[HSE06 hybrid DFT] Sr4Dy4AgCu2AuTe6Se6 (space group Pm) (remark: 4f levels left out): calculated least direct gap = 1.27 eV
[r2SCAN meta-GGA] Ta6Zn7 (space group R-3m): volume = 15.3 Å³ per atom
[r2SCAN+U] Cu3O4 (space group Cmmm, orthorhombic): density = 4.85 g/cm³, energy above competing phases = 171 meV/atom, states at Fermi level = 0.17 per eV per atom
[Boltzmann transport at a constant relaxation time (r2SCAN's bands fitted to HSE06's, with spin-orbit coupling)] KSbS2 (space group C2/c, monoclinic), temperature: 600, bands: hse06, doping: 21: Seebeck coefficient with 10²¹ electrons per cm³ at 600 K from the bands alone = -118 μV/K, conductivity mass with 10²¹ electrons per cm³ at 600 K = 0.72 mₑ, complexity factor with 10²¹ electrons per cm³ at 600 K = 5.4, peak power factor with electrons at 600 K for 10 fs = 54.8 μW/(cm K²), peak power factor with electrons at 600 K for 10 fs along the best axis = 82.7 μW/(cm K²), ratio of the best axis's peak power factor with electrons at 600 K to the worst axis's at that doping = 44.8
[Meep, on r2SCAN] ErScZr2Ru4 (space group P4/mmm, tetragonal): wire-grid extinction ratio at 365 nm = 49.3 dB, wire-grid transmittance at 365 nm = 60 %
[r2SCAN meta-GGA] Rb3ReO5(001) surface (space group P21/c, monoclinic): surface energy = 0.25 J/m²
[r2SCAN meta-GGA] O3-NaScO2: formation energy = -3.13 eV per atom
[the Boltzmann equation for a metal (on r2SCAN's electron-phonon coupling, with PBEsol's spin-orbit correction)] hexagonal Ta2N (space group P-31m, trigonal), spin-orbit: if heavy: phonon-limited resistivity at 300 K = 32.83 μΩ cm, phonon-limited resistivity at 300 K along the best direction in r2SCAN, with any correction for spin-orbit coupling = 20.62 μΩ cm, ratio of the highest to the lowest resistivity by direction in r2SCAN, with any correction for spin-orbit coupling = 2.26, mean free path of electrons at 300 K in r2SCAN, with any correction for spin-orbit coupling = 5.4 nm, Drude lifetime of the electrons at 300 K in r2SCAN, with any correction for spin-orbit coupling = 9.9 fs, resistivity at 300 K of a square wire 8 nm wide in r2SCAN, with any correction for spin-orbit coupling = 29.3 μΩ cm; vs observed: Ta2N (phase not stated): resistivity = 263 μΩ cm (293 K)
[r2SCAN+rVV10] SeO2(100) surface (space group P41212, tetragonal) (remark: perhaps lowered by a distortion): surface energy = 0.24 J/m²
[r2SCAN meta-GGA] PdIn2GeS4 (space group P1, triclinic): density = 5.09 g/cm³, energy above competing phases = 91 meV/atom, cohesive energy = 3.65 eV/atom
[r2SCAN, quasi-harmonic to first order] TbB3O6 (space group Pca21, orthorhombic): mean linear thermal expansion at 300 K by r2SCAN = 5.7 10⁻⁶/K, mean linear thermal expansion from 300 to 1000 K by r2SCAN = 7.8 10⁻⁶/K, mean Grüneisen parameter at 300 K by r2SCAN = 0.96, thermal pressure coefficient at 300 K by r2SCAN = 2.48 MPa/K, thermal expansion along a at 300 K by r2SCAN = 5.1 10⁻⁶/K, thermal expansion along b at 300 K by r2SCAN = 7.6 10⁻⁶/K
[r2SCAN meta-GGA] Ca2Nb2O7 (space group Cc, monoclinic): calculated band gap = 2.08 eV; vs observed: Ca2Nb2O7 (phase not stated): band gap = 4.3 eV (powder)
[AMSET (on HSE06's bands)] RbNbS2 (space group P-6m2, hexagonal), wavelength: 780, thickness: 1500, diameter: 20, bias: 2, gap: HSE06, bands: hse06: mobility of electrons in the photodiode = 104.6 cm²/(V s), mobility of holes in the photodiode = 145.0 cm²/(V s)
[r2SCAN, with independent particles] Ca2RhO4 (space group Cmce, orthorhombic): film's extinction coefficient k at 248 nm = 0.64, film's refractive index n at 248 nm = 2.13
[DFT (PBEsol)] Ac2InGe2 (space group P4/mbm), (201) surface: surface energy = 0.84 J/m²
[r2SCAN+rVV10, for the best-conducting or the mean polarisation] La2MgS3 (space group P-3m1, trigonal): energy of the lowest plasmon for the best-conducting or the mean polarisation = 2.12 eV